With PBEsol on r²SCAN+rVV10 geometries, we obtain for a freestanding rutile-type TiO2 (P42/mnm) nanosheet with (110) faces and a thickness of 6 cation layers (Ba-doped on Ti sites in a 2×1 cell, 1 Ba and 1 O vacancy per 38 Å² cell, bare, dopants in the middle layers) (remark: not checked against measurements) a solution energy (taking up rock-salt BaO and giving off rutile TiO2) of 0.797 eV per Ba and a magnitude of the change on doping in the vacuum-level step of 0.60 eV.